| Crystal | Symmetry | System | Functional | ¹⁴N Fermi contact hyperfine constant [MHz] | ¹⁴N anisotropic hyperfine constant b (A∥ = a + 2b) [MHz] | Voronoi atomic spin population ρ [electrons] |
|---|---|---|---|---|---|---|
| wurtzite AlN | P63mc | Si on Al's site next to a vacancy of N, charge -3, spin 1/2, about Cs symmetry, nucleus: N with 3 Al at 1.80 to 1.82 Å, 2.66 Å from the atom with the most spin, mean of 2 alike | DD-PBE0 on HSE06 geometries | 26.9 | 4.55 | 0.094 |